r2SCAN+rVV10//rev-vdW-DF2 run on reaction Rh(cod)(Cp)* + H* → Rh(cod)* + CpH* on Rh(111), cod: 1,5-cyclooctadiene (remark: this method puts whole depositions too far uphill; the slab's lower magnetic state isn't used) finished: reaction energy (each species adsorbed separately) = -1.47 eV
r2SCAN+rVV10//rev-vdW-DF2 run on cyclo[CH(SiH3)CHCHCHCH]* → cyclo[CH(SiH2)CHCHCHCH]* + H* on Co/Si-terminated CoSi(100) (remark: not checked against measurements; the slab's lower magnetic state isn't used) finished: reaction energy (each species adsorbed separately) = -0.83 eV
r2SCAN+rVV10 run on amorphous SiO2 with 4.1 OH per nm², reaction [C4H7O2]* + Ru(EtCp)2 → EtCp* + [C4H7O2]Ru(EtCp) (Ru(EtCp)2 = bis(ethylcyclopentadienyl)ruthenium) at a full inhibitor layer of butanoic acid (bound by nPrCOOH + OH* → C4H7O2* + H2O; 3.4 per nm²), less one molecule per cell,, 1.45 nm² cell (remark: not checked against measurements; one patch of a glass that a learned potential made; the slab has a lower form) finished: reaction energy (from the separated reactants to the adsorbed products) = 1.93 eV, reaction energy (from the separated reactants to the separated products) = 2.77 eV
r2SCAN+rVV10//rev-vdW-DF2 run on reaction COH* → OH* + C* on N-terminated ε-TaN(10-11) (remark: not checked against measurements) finished: reaction energy (each species adsorbed separately) = -1.46 eV